Calculated properties

Calculations on an O atom (bonded to 1 Ga and 2 Zn at 1.77 to 1.95 Å) in low-density amorphous InGaZnO4 (5.24 g/cm³) (sample 7, generated by quenching, no defect introduced) with r2SCAN with semicore states (remark: such values missed their lab check; a learned potential made the glass) yield a quadrupole coupling C_Q of ¹⁷O of 4.67 MHz.